Computed values

compound; symmetry; system; theory; mean atomic volume [Å3/atom]
Ga2In2N3As; No. 156; ε_[0001] = -0.8%, uniaxial; DFT (r2SCAN); 16.1
Ca3Sr2Ba; No. 123; +1% (100) biaxial strain; DFT (r2SCAN); 51.2
PtZrS4; No. 10; -; r2SCAN+D3(BJ); 20.6
cubic BiAgCs2Br6; -; -; PET-OMat-S (machine-learned potential); 37.8
AlGa4InP6; No. 25; ε_[001] = +1%, uniaxial; PET-MAD-S 1.6 (machine-learned potential); 21.2
NiMo3W2; No. 47; -; r2SCAN+rVV10; 15.1
AlZnAg2Te4; No. 42; -; PET-OMat-S (machine-learned potential); 30.9
Hg3PbSTe3; No. 160; -; DFT-LDA; 33.6